With HSE06, we obtain for Pu2TcH6 [Fm-3m] a calculated energy band gap of 0.00 eV.
With r²SCAN+rVV10, we obtain for Rb2GaNpCl6 [P-1] a calculated energy band gap of 1.77 eV.